Calculated properties

r2SCAN+rVV10 gives a surface Zn atom (bonded to 2 O, and to N of the adsorbate; 0.2 Å above the adsorbate-free surface's top heavy atom) beside the adsorbed product of the step Hf(NMe2)4 → Hf(NMe2)3* + NMe2* on bare wurtzite ZnO(101̄0) surface (coverage 0.75 per nm²) (remark: the product may have lower forms) a shortest Zn-O bond distance of 1.94 Å, a longest Zn-O bond distance of 2.00 Å and a length of the Zn-N bond to the adsorbed species of 1.91 Å. r2SCAN+rVV10 predicts that a surface Zn atom (bonded to 2 O, and to Ru of the adsorbate; 0.9 Å below the adsorbate-free surface's top heavy atom) beside intact adsorbed Ru(EtCp)2 on bare amorphous InGaZnO4 (coverage 0.86 per nm²) (remark: one small patch, and a learned potential made the glass; a bond of the surface opens) has a shortest Zn-O bond distance of 1.88 Å, a longest Zn-O bond distance of 1.91 Å and a length of the Zn-Ru bond to the adsorbed species of 2.52 Å.